Computed values

formula & case & theory & Rh-Rh bond length (min) [angstrom] & upper end of the Rh–Rh bond-length range [angstrom] & substrate–adsorbate bond distance d(Rh–C) [angstrom] \\
\hline
adsorbate-free Rh(111) & surface Rh atom (bonded to 9 Rh, and to C of the adsorbate; 0.1 Å above the adsorbate-free surface's top heavy atom; one of 3 alike) beside intact adsorbed CF, coverage 1.01 per nm² & r2SCAN+rVV10 & 2.64 & 2.77 & 1.96 \\